Au2BeSiS4 in I-4, tetragonal | EV93 | electron effective mass 0.24 m_e
AgBaO2 in P4/mmm, tetragonal | DFT-PBEsol | formation energy from the elements -1.51 eV/atom
Li3Hf2ZrSe6 in P-31m | DFT-PBEsol | K_0 58 GPa
Mg2BrI3 in Pm | MACE-MPA-0+D3(BJ) (machine-learned potential) | Hill-averaged shear modulus G_H 9.46 GPa | modulus of elasticity (Hill average) 23.95 GPa | polycrystalline Poisson's ratio ν (Hill average) 0.266
Ni6Zr2HfSc3 in C2/m, monoclinic, (001) plane strained biaxially by -1% | PET-MAD-S 1.6 (machine-learned potential) | ΔE vs. the undeformed cell 1.080 meV/atom | mean biaxial stress (tension positive) -1.121 GPa
Si11C in P3m1, trigonal | HSEsol | volume per atom 18.2 Å^3/atom
Zn2SeTe in P3m1, trigonal | DFT-PBEsol | formation energy from the elements -0.50 eV/atom
magnesium indium selenide (MgIn2Se4) in Fd-3m, cubic | DFT-r2SCAN | average high-frequency dielectric constant 6.837 | n_∞ (orientational average) 2.615 | birefringence Δn (n_e − n_o) 0.000
Si3C in Imm2, orthorhombic, (001) plane strained biaxially by -3% | CHGNet 0.3.0 (machine-learned potential) | ΔE vs. the undeformed cell 11.31 meV/atom | mean biaxial stress (tension positive) -4.792 GPa
Sb2Se2Te in R3m, rhombohedral, [0001] axis strained uniaxially by -2% | r2SCANh | computed bandgap 0.62 eV
Li3PTeSe3 in Cm, +1.5% biaxial strain in the (100) plane, other dimensions held | DFT-r2SCAN | low-frequency dielectric constant 8.8
Zr2As in I4/mmm, tetragonal, at a pressure of 4 GPa | SevenNet-l3i5 (machine-learned potential) | volume per atom 19.3 Å^3/atom